Calculated properties

## clean AlAs(001)-c(4×4)β surface, reaction HCl(g) → Cl* + H* (dissociative adsorption) at the two atoms of one dimer (bare As and bare As), the dimer is the middle one of its block, 1.28 nm² cell
r2SCAN+rVV10 results
remark: this method missed its lab check on barriers
activation energy from the adsorbed state: 0.89 eV
barrier height measured from the separated reactants: 0.69 eV
ΔE‡_rev: 0.18 eV
overall activation energy (maximum energy increase from any state to any later state): 0.89 eV

## OH- and H-passivated Si(100)-2×1 with one of each per dimer, lined up on opposite sides of the dimer row, reaction O-H* + AlMe2(OiPr) → O-AlMe(OiPr)* + CH4 (first ligand exchange), 1.18 nm² cell
r2SCAN+rVV10 results
remark: this method missed its lab check on barriers
activation energy from the adsorbed state: 0.74 eV
barrier height measured from the separated reactants: -1.01 eV
reverse activation barrier E_a,r with respect to the adsorbed products: 1.39 eV

## NH2/OH/NH-terminated a-Si2N2O (1.7, 3.4 and 3.4 groups/nm², respectively), etch step (*NH)2(*O)Si(OH) + HF(g) → (*NH)2SiF(OH) + *OH (HF breaking the Si-O back bond, with a neighbouring group of the surface as the proton's relay), at the Si that starts bonded to O at 1.62, O at 1.66, N at 1.70 and N at 1.73 Å, whose 1.66 Å bond breaks, 1.18 nm² cell
rev-vdW-DF2//r2SCAN+rVV10 results
remark: r2SCAN+rVV10 missed its lab check on barriers; a higher saddle may lie on the way; its edge-sharing tetrahedra may be unusually reactive; one patch of a glass that a learned potential made; one site of one small amorphous model; the saddle covers only a later part of the step; the surface is metastable, as it has a lower form
activation energy from the adsorbed state: 2.31 eV

## (100) germanium with a 2×1 dimer reconstruction and every dimer atom singly Cl-terminated, etch step (*Ge)2(*GeCl)GeCl + MeOH(g) → (*Ge)2(*GeCl)Ge(OCH3) + HCl(g) (MeOH replacing Cl), 1.28 nm² cell
RPBE//r2SCAN+rVV10 results
remark: r2SCAN+rVV10 missed its lab check on barriers; the saddle may be that of another motion
activation energy from the adsorbed state: 0.72 eV
reverse activation barrier with respect to the adsorbed final state: 0.43 eV

## LiF(100), ligand transfer F* + Al(NMe2)3 → NMe2* + AlF(NMe2)2, which hands NMe2 to a top Li atom (originally bonded to 5 F), 1.18 nm² cell
r2SCAN+rVV10 results
remark: this method missed its lab check on barriers; a higher saddle may lie on the way; a lower path may exist; a surface atom is also pulled from its site; the saddle may be that of another motion
activation energy from the adsorbed state: 2.54 eV
E_TS − E_separated reactants: 1.09 eV
reverse barrier height referenced to the adsorbed products: 0.39 eV

## β-Si3N4(0001) surface with 6.0 NH2/nm² and 6.0 NH/nm², reaction N-H* + Ge(NMe2)4 → N-Ge(NMe2)3* + HNMe2 (first ligand exchange), 1.50 nm² cell
HSE06-D3(BJ)//r2SCAN+rVV10 with a ωB97M-V cluster correction results
remark: r2SCAN+rVV10 missed its lab check on barriers
activation energy from the adsorbed state: 2.09 eV
barrier height measured from the separated reactants: 1.32 eV
reverse activation barrier E_a,r with respect to the adsorbed products: 2.16 eV
overall barrier for reaction and desorption, taken as the largest uphill energy difference from any earlier to any later state: 2.09 eV

## Ta(110) with 7.3×10¹⁴ F/cm² on its terrace, etch step *TaOF2 + *F → TaOF3(g) (the Ta is an adatom, and takes F from the terrace), 1.23 nm² cell
rev-vdW-DF2//r2SCAN+rVV10 results
remark: not checked against measurements; its electronic state is in doubt; the saddle may be that of another motion
activation barrier: 0.57 eV
effective barrier including desorption, defined as the largest rise from any state to a later state: 2.81 eV

## 4H-SiC(0001) with a single hydrogen atom chemisorbed on each first-layer Si atom, etch step (*C)SiF3 + HF(g) + H2O(g) → *CH + H2O(g) + SiF4(g) (HF breaking the last Si-C back bond, with H2O as the proton's relay; once the site has reacted with 2 HF), 0.98 nm² cell
HSE06-D3(BJ)//r2SCAN+rVV10 results
remark: r2SCAN+rVV10 missed its lab check on barriers; a barrierless path may exist; a higher saddle may lie on the way; a lower path may exist; on the hexagonally stacked one of this polytype's two terraces; the saddle covers only a later part of the step
activation energy from the adsorbed state: 1.49 eV
energy of the transition state with respect to the infinitely separated reactants: 0.78 eV